First-principles data

AlAsS$_4$ (P2$_1$/c) | HSE06+D3 | calculated E$_g$: 2.8 eV